Calculations on HfSnGe2O8 in P2/m, #10 with LDA (remark: doubtful: it includes the strain energy of another functional's geometry) yield an enthalpy of mixing ΔH_mix from the P2/m end members HfSn3O8 and HfGe3O8 of 26.77 meV/atom.